Sb adatom on free-standing graphene with a divacancy having 4 edge C atoms substituted by O, relaxed adsorption geometry / r²SCAN+rVV10 / QTAIM charge of Sb: 0.04 e / Hirshfeld magnetic moment of Sb: 2.85 μ_B / M_tot: 3 μ_B / minimum Sb–O separation: 3.71 Å
Ir (space group Fm-3m, #225), free-standing 0.67 nm thick (111) film, 3 atomic planes, ordered array of 7.8 Cl adatoms per nm² on the upper surface, at 300 K, current flow in the [1-21] direction / r2SCAN (remark: not checked against measurements; the adsorbed atoms are so close that they probably repel and overlap) / ballistic-limit G/W (chemical potential shift Δμ = -0.2 eV): 14.3 G₀/nm / ballistic-limit G/W (chemical potential shift Δμ = -0.1 eV): 14.4 G₀/nm / ballistic-limit G/W (chemical potential shift Δμ = +0.1 eV): 14.4 G₀/nm / ballistic-limit G/W (chemical potential shift Δμ = +0.2 eV): 15.0 G₀/nm
amorphous SiO2 surface at a coverage of 4.1 OH per nm², reacted SiH3(NiPr2) (split into C6H16NSi (on O) and H (on Si)), surface coverage 0.69 nm⁻² / r²SCAN on r²SCAN+rVV10 geometries (remark: one small patch, and a learned potential made the glass; the surface is metastable, as it has a lower form; other products may be lower) / ΔVL on adsorption with respect to the adsorbate-free substrate: -0.63 eV
4H-SiC, (Si_C–H_i) defect complex, 4H polytype, charge +1, on the C site with 4 Si at 1.89 Å, atom: Si with 1 H at 1.48 Å and 4 Si at 2.16 to 2.25 Å, part of the defect / HSE06 ΔSCF on r²SCAN geometries (remark: such values missed their lab check; the frozen core may make Si's shifts 10 to 20% too large) / Si 2p binding energy minus its site-averaged value in the defect-free lattice: -1.33 eV
amorphous 2:1:3 indium-gallium-zinc oxide, O atom (bonded to 2 In and 2 Zn; 2.65 Å from the defect) at an O vacancy (charge +2; the missing O was bonded to 1 In, 1 Ga and 2 Zn; nearest metals Zn at 2.1 Å, Zn at 2.2 Å, In at 2.4 Å, Ga at 2.5 Å and In at 3.0 Å) / LAK on r²SCAN geometries (remark: such values missed their lab check; a learned potential made the glass) / ¹⁷O quadrupole coupling constant (C_Q): 1.10 MHz
Li2Sb (space group P-62c, #190), r²SCAN geometry / r²SCAN + SOC / Fermi velocity averaged over the Fermi surface: 8.87 ×10⁵ m/s
process BF2I(g) + e⁻ → BFI(g) + F⁺(g) + 2e⁻ / CCSD(T)//ωB97X-D3(BJ) (remark: not checked against measurements) / thermochemical reaction threshold ΔE(0 K): 24.42 eV
hydroxylated monoclinic HfO2(-111), with 2.3 terminal OH and 2.3 bridging OH per nm², surface O atom (bonded to 2 Hf, and to Hf of the adsorbate; 0.6 Å below the adsorbate-free surface's top heavy atom) beside the adsorbed product of the step O-H* + O-Hf(MeCp)2(OMe)* → (O)2Hf(MeCp)2* + MeOH (earlier: Hf(MeCp)2Me(OMe) binds at O-H and loses Me as CH4), coverage 0.76 per nm² / r²SCAN ΔSCF on r²SCAN+rVV10 geometries (remark: its lab check passed, but had no case like this; the product may have lower forms) / O 1s BE (vs. E_vac of the adsorbate-free surface, one-point calibration to experiment): 535.21 eV / O 1s core-level shift with respect to the substrate line: 0.01 eV / initial-state contribution to the substrate-referenced oxygen 1s binding-energy shift: 0.04 eV / final-state contribution to the O 1s core-level shift relative to the substrate peak: -0.03 eV
Si(100)-(2×1), with one H on each dimer atom, etch step (*Si)2(*SiH)CH + F2(g) → (*Si)2CHF + *SiHF (F2 breaking the C-Si dimer bond; C in place of the reacting Si atom), 1.18 nm² cell / rev-vdW-DF2//r²SCAN+rVV10 (remark: not checked against measurements; the product probably lies well above its usual form) / E_rxn (product minus isolated reactants): -6.02 eV
ZnInGaO4 (space group R3m), interstitial H, ordered model, charge +1, no free-carrier scattering, 1e20 defects/cm³, averaged over directions / HSE06 (partly with r²SCAN force constants) + T-matrix and Boltzmann transport (remark: the same calculation in r2SCAN missed its lab check on dopants that give free carriers; the defect's scattering is probably a little low; the real, disordered material conducts heat much less well; rough, as an atom is too loosely held to be harmonic) / phonon thermal conductivity at 300 K including only the defect's force-constant perturbation and not its mass: 19.3 W/mK
substitutional B at a lattice site 3.9 Å below the stepped Ru(10-15) surface / r²SCAN+rVV10 on rescaled rev-vdW-DF2 geometries (remark: the same calculation in rev-vdW-DF2 missed its lab check on pure metals) / substitution energy E_sub with BH3 gas minus 3/2 H2 as the B reservoir and solid Ru as the Ru reservoir: 1.00 eV
two-atom system of uncharged Al and Te in free space, lowest-lying state found, central collision (b = 0), energy in the centre-of-mass frame / scalar-relativistic ωB97M-V (remark: not checked against measurements) / minimum interatomic separation R_min in a collision at 1000 eV: 0.545 Å / minimum interatomic separation R_min in a collision at 3000 eV: 0.3667 Å
amorphous In-Zn oxide (In:Zn = 1:2), Zn atom (bonded to 4 O; 3.86 Å from the defect) at an O vacancy (charge 0; the missing O was bonded to 2 In and 2 Zn; nearest metals In at 2.0 Å, Zn at 2.0 Å, Zn at 2.1 Å, In at 2.4 Å and Zn at 3.4 Å) / r2SCAN (remark: such values missed their lab check; a learned potential made the glass; it may ionize in a larger cell) / C_Q(⁶⁷Zn): -16.3 MHz / EFG tensor asymmetry: 0.28
the gas-phase dissociation Me-amd⁺ (rearranged) → CH3NCNCH3 + CH3⁺, parent molecule: the neutral radical of the N,N'-dimethylacetamidinato ligand / ωB97M-V//ωB97X-D3(BJ) (remark: not checked against measurements) / ΔE of dissociation at 0 K: 2.71 eV
polar Pca2₁ Hf0.5Zr0.5O2 containing Mg on 6.25% of cation sites together with compensating O-site vacancies on 3.12% of O sites, (111) film, +2% biaxial strain, one Hf15Zr15Mg2O62 SQS / r²SCAN+rVV10 / V/N_cation: 34.06 Å^3 / mean polar shift of the anions from ideal fluorite positions: 0.222 Å / mean of the two in-plane normal stresses (positive in tension): 5.7 GPa
atomic S adsorbed on bare cubic TaN(100), distorted, coverage 0.65 per nm² / r²SCAN+rVV10 (remark: this method missed its lab check; the thin slab distorts; the surface is metastable, as it has a lower form) / E_ads (negative for stable adsorption): -5.10 eV
F/NH-terminated β-Si3N4(0001) (6.0 F/nm², 6.0 NH/nm²), reaction Si* + F* + HI(g) → SiI* + HF(g) at a top Si atom (originally bonded to 3 N and 1 F), cell area 1.50 nm² / HSE06-D3(BJ)//r²SCAN+rVV10 (remark: not checked against measurements) / reaction energy of the ligand uptake step: 0.58 eV
Rh(111) with 1.0×10¹⁴ Br/cm² on its terrace, etch step *RhBr2 + *Br → RhBr3(g) (the Rh is an adatom, and takes Br from the terrace), cell area 0.99 nm² / r²SCAN+rVV10 (remark: r2SCAN+rVV10's magnetism here may be an artefact; the open-shell product is less sure) / ZPE correction to ΔEr to the separated products: -0.03 eV
bixbyite In2O3, Nb_In, charge +2, on the In site with 6 O at 2.13 to 2.23 Å, atom: O with 1 Nb at 1.96 Å and 3 In at 2.27 to 2.37 Å, 2.0 Å from the defect / r2SCAN / ground-state q_Bader(O): -1.24 e / change in O Bader charge relative to the perfect crystal: 0.05 e
anatase TiO2 co-doped with 2 Ga substituting for Ti and 2 interstitial Li per 8 formula units, minimum-energy configuration among those examined, at zero applied stress / PBEsol (remark: the same calculation in r2SCAN+rVV10 missed its lab check; functionals give different forms of the rutile cell; these methods wrongly put other TiO2 phases below rutile) / total-energy difference (this phase minus rutile): -62.9 meV per formula unit
Sc-doped rutile TiO2 with 2 Sc replacing Ti and 1 O vacancy per 8 formula units, (001) film held at 0% biaxial epitaxial strain, most favorable configuration found, Imm2 (No. 44) / PBEsol (remark: not checked against measurements) / min. optical phonon freq. at Γ (23 atoms/cell, no NAC): 110 cm⁻¹ / highest Γ-point optical phonon frequency (23-atom cell, without LO-TO splitting): 815 cm⁻¹
MgRh6P4 (space group P-6m2, #187), r²SCAN geometry / HSE06 / Sharvin conductance per unit area through the (0001) plane: 0.274 ×10¹⁵ S/m² / Sharvin conductance per unit area through the (10-10) plane: 0.270 ×10¹⁵ S/m² / Sharvin conductance per unit area through the (11-20) plane: 0.274 ×10¹⁵ S/m² / Sharvin conductance per unit area through the (10-11) plane: 0.284 ×10¹⁵ S/m²
the reaction CH3CH2CH3* → CH3CH2CH2* + H* on Si-terminated C54-TiSi2(111) / RPBE//rev-vdW-DF2 (remark: the reactant is unbound in this method, so this means little) / forward activation barrier from the adsorbed reactant: 1.68 eV
surface obtained from fluorinated wurtzite ZnO(0001) (bridging F density 5.6 nm⁻²) by substituting 2 F per O at a density of 1.8 O nm⁻², removal of one surface atom as ZnF2(g), cell area 1.08 nm² / RPBE//r²SCAN+rVV10 (remark: not checked against measurements; a rebuilt layer, which a real surface needn't reach; an upper bound; the polar slab has an unscreened field) / ΔE_rem (minimum over sites found, any ligands supplied by the surface): 2.23 eV